- vanadium palladium telluride VPd12Te3 (P4/mmm): r2SCAN net magnetic moment 0.00 μB/atom
- K2TcBr2Cl4 (C2/m): r²SCAN+rVV10 shifted to the HSE06 gap onset of direct absorption at 1 per μm 3.28 eV, calculated onset above band gap 0.15 eV, onset of direct absorption at 10 per μm 3.32 eV, direct absorption at 589 nm 0.00 per μm, efficiency of an ideal solar cell 0.5 μm thick by direct absorption 2.2 %
- V-Ga-Al compound V2Ga3Al4 (C2/m): r2SCAN electrons per atom (filled shells, Al 3p) 2.1, band centre from the Fermi level (filled shells, Al 3p) -4.34 eV
- francium thallium chloride FrTl5Cl6 (C2/m): r²SCAN+rVV10 distance to the next valence band 0.35 eV
- silver fluoride Ag3F4 (I-42d): r2SCAN electron density of states mass 6.3 m_e, effective density of conduction states at 300 K 4e+20 per cm³, distance to the next conduction band of its spin 0.05 eV, distance to the conduction bottom of the other spin 0.95 eV, hole mass 3.0 m_e, hole density of states mass 2.4 m_e
- TbTmS2Cl2 (Pmm2): r²SCAN+rVV10 (remark: 4f levels left out) energy above hull 20 meV/atom, density 4.92 g/cm³
- strontium copper ruthenium oxide Sr2CuRuO6 (I4/m): r2SCAN volume 12.1 Å³/atom
- CsKSb2O4 (C2), 121Sb Mössbauer resonance: r2SCAN mean isomer shift against InSb -0.86 mm/s